We ran DFT-HSE06 on Sb<sub>i</sub><sup>0</sup> in Ba1 Bi1 O6 Sb1 Sr1 (R3, No. 146) (30-atom cell) and found that its calculated widest gap in the density of states around E<sub>F</sub> is 1.118 eV and its calculated E<sub>gap</sub> (HOMO-LUMO) is 0.000 eV. When P<sub>S</sub> (3-fold site) in Mg1 S8 Ti4 (R-3m, No. 166) (1 in 32) is calculated with DFT-r2SCAN, the mean density of states in a window of roughly ±0.4 eV centred on E<sub>F</sub> is 0.434 states/eV per atom.